Simulation summary

second transition state in the aqueous cleavage of the Si-N bond of Si(OSiH3)3-NHSiH3 (a cluster model of silicon oxynitride) by OH⁻ with N(CH3)4⁺, 3 further explicit waters, etchant at 1 mol/L, its parts already together, associative path; at this point: Si-N breaks and 2 H transfers by ωB97M-V/SMD//B3LYP-D4 → Si-N Wiberg bond order (bond to the leaving group) 0.49, intrinsic atomic orbital charge on the central Si 1.81 e, intrinsic atomic orbital charge on the leaving N -1.03 e
second intermediate for Si-N bond breaking in Si3N4 wet etching by aqueous HF (cluster model SiF3-NHSi(NH2)3), 3 further explicit waters, etchant at 1 mol/L, associative path; at this point: adduct by ωB97M-V/SMD//B3LYP-D4 → Si-N Wiberg bond order (bond to the leaving group) 0.62, intrinsic atomic orbital charge on the central Si 1.94 e, intrinsic atomic orbital charge on the leaving N -1.20 e, Si-O Wiberg bond order (new bond) 0.36
second transition state in the aqueous cleavage of the Si-N bond of Si(OPO(OH)2)(OH)2-NHSiH3 (a cluster model of nitride in phosphoric acid) by H3PO4 with H3O⁺, 3 further explicit waters, etchant at 1 mol/L, its parts already together, associative path; at this point: Si-N breaks by ωB97M-V/SMD//B3LYP-D4 → Si-N Wiberg bond order (bond to the leaving group) 0.14, intrinsic atomic orbital charge on the central Si 1.92 e, intrinsic atomic orbital charge on the leaving N -0.99 e
TS4 for the aqueous cleavage of the Si-N bond in the SiF3-N(SiH3)2 cluster model of silicon nitride by H3PO4, 2 further explicit waters, etchant at 1 mol/L, associative path; at this point: Si-O forms by ωB97M-V/SMD//B3LYP-D4 → Si-N Wiberg bond order (bond to the leaving group) 0.51, intrinsic atomic orbital charge on the central Si 1.97 e, intrinsic atomic orbital charge on the leaving N -1.10 e, Si-O Wiberg bond order (forming bond) 0.08
TS3 for Si-N bond rupture in Si(NH2)3-NH2, a cluster representing silicon nitride, by the fluorine anion F⁻ in aqueous solution, 4 further explicit waters, etchant at 1 mol/L, associative path; at this point: Si-N breaks by ωB97M-V/SMD//B3LYP-D4 → Si-N Wiberg bond order (bond to the leaving group) 0.13, intrinsic atomic orbital charge on the central Si 1.82 e, intrinsic atomic orbital charge on the leaving N -0.84 e
third intermediate in the aqueous cleavage of the Si-N bond of SiF3-NHSiH3 (a cluster model of silicon nitride) by F⁻, 6 further explicit waters, etchant at 1 mol/L, associative path; at this point: adduct by ωB97M-V/SMD//B3LYP-D4 → Si-N Wiberg bond order (bond to the leaving group) 0.44, intrinsic atomic orbital charge on the central Si 1.97 e, intrinsic atomic orbital charge on the leaving N -0.95 e, Si-O Wiberg bond order (new bond) 0.46
first transition state in the aqueous cleavage of the Si-N bond of Si(OPO(OH)2)(OH)2-NHSiH3 (a cluster model of nitride in phosphoric acid) by OH⁻ with N(CH3)4⁺, 3 further explicit waters, etchant at 1 mol/L, its parts already together, associative path; at this point: Si-O forms and H transfer by ωB97M-V/SMD//B3LYP-D4 → Si-N Wiberg bond order (bond to the leaving group) 0.53, intrinsic atomic orbital charge on the central Si 1.87 e, intrinsic atomic orbital charge on the leaving N -0.95 e, Si-O Wiberg bond order (forming bond) 0.17
fourth transition state in the aqueous cleavage of the Si-N bond of Si(NH2)F2-NHSiH3 (a cluster model of silicon nitride) by HF2⁻ with NH4⁺, 3 further explicit waters, etchant at 1 mol/L, its parts already together, associative path; at this point: 2 H transfers by ωB97M-V/SMD//B3LYP-D4 → Si-N Wiberg bond order (bond to the leaving group) 0.55, intrinsic atomic orbital charge on the central Si 1.89 e, intrinsic atomic orbital charge on the leaving N -1.07 e
initial intermediate in the rupture of the Si-N bond of Si(NH2)F2-N(SiH3)2, a molecular model of silicon nitride, by the H2PO4⁻ anion in water, 3 further explicit waters, etchant at 1 mol/L, associative path; at this point: adduct by ωB97M-V/SMD//B3LYP-D4 → Si-N Wiberg bond order (bond to the leaving group) 0.72, intrinsic atomic orbital charge on the central Si 1.86 e, intrinsic atomic orbital charge on the leaving N -1.32 e, Si-O Wiberg bond order (new bond) 0.60